r²SCAN+rVV10 run on organosilicate glass (SiCOH) with two methyl groups to three Si (modelled as Si27C18O45H54), reaction Si-O + H2S → Si-SH + H-O of one molecule with one Si-O bond, at one 1.62 Å bond picked as typical, with the attacked Si bonded to 4 O, and the leaving O to 2 Si at an angle of 139° to the bond, with the molecule beside it, before it reacts (remark: the glass is a bond-switching model) finished: Bader charge on Si at the site of attack = 3.26 e, partial charge (Bader) on the leaving O = -1.65 e, partial charge (Bader) on the molecule's S = 0.00 e, partial charge (Bader) on the transferred H = 0.01 e
r²SCAN+rVV10 run on hydrogenated amorphous silicon carbonitride (SiCN:H) with 39% H (modelled as Si36N22C28H54), reaction Si-CH3 + HCl → Si-Cl + CH4 of one molecule with one Si-CH3 bond, at one 1.87 Å bond picked for a low transition state and for a low product, with the attacked Si bonded to 2 N and 2 C, and the leaving C to 3 H and 1 Si at angles of 110°, 111° and 113° to the bond, in the product (remark: the glass is a bond-switching model) finished: Bader charge on Si at the site of attack = 2.96 e, partial charge (Bader) on the molecule's Cl = -0.79 e